DFT results

optB86b-vdW predicts that a nanosheet of tin tungsten chromium sulfide Sn2WCrS8 (+3% in-plane biaxial strain) (remark: doubtful: the average over energy may be far from the value at the Fermi level itself, and can even change the other way) has a DOS within ~0.2 eV of E_F of 0.398 states/eV per atom.